Computed values

When Al2SSe2 quintuple layer of α-In2Se3 type (Se-Al-Se-Al-S from the top) (fixed-lattice homogeneous switching, polar form whose fourfold metal lies below) is calculated with HSE06 on r2SCAN+rVV10 geometries (remark: not checked against measurements; not at this method's own saddle), the switching barrier (from the polar form) is 139.57 meV per 5-atom cell.
When single-layer α-In2Se3-structured Al2S2Se with atomic planes S/Al/S/Al/Se from the bottom up (fixed-lattice homogeneous switching, polar form whose fourfold metal lies below) is calculated with DFT (PBEsol) (remark: not checked against measurements), the switching barrier (from the polar form) is 128.85 meV per 5-atom cell and the switching barrier (back from the reversed form) is 71.94 meV per 5-atom cell.